DFT results

We ran DFT-LDA on Ag2Y (Fd-3m) and found that its lowest optical phonon frequency at Γ (imaginary shown as negative) is 57.43 cm-1. We ran PET-MAD-S 1.6 (machine-learned potential) on MoAg (Cmmm) (+0.75% [010]/[100] shear strain) and found that its lowest optical phonon frequency at Γ (imaginary shown as negative) is 57.67 cm-1. We ran DFT-LDA on hcp Cu (P63/mmc) and found that its lowest optical phonon frequency at Γ (imaginary shown as negative) is 108.3 cm-1. We ran PET-OMat-S+D3(BJ) (machine-learned potential) on RbCuTiN2 (P-4m2) and found that its lowest optical phonon frequency at Γ (imaginary shown as negative) is 67.39 cm-1. When CdMn3Se4 (P3m1) is calculated with MACE-MPA-0 (machine-learned potential), the lowest optical phonon frequency at Γ (imaginary shown as negative) is 30.45 cm-1. When Pb2InSbO6 (P4/mmm) is calculated with GGA-PBEsol, the lowest optical phonon frequency at Γ (imaginary shown as negative) is -121.8 cm-1. We ran GGA-PBE on GaAlAsSb (R3m) (+1% biaxial strain in the (0001) plane) and found that its lowest optical phonon frequency at Γ (imaginary shown as negative) is 56.27 cm-1. We ran DFT-LDA on MgZnF4 (Cmmm) (-0.8% uniaxial deformation along [010]) and found that its lowest optical phonon frequency at Γ (imaginary shown as negative) is 45.20 cm-1.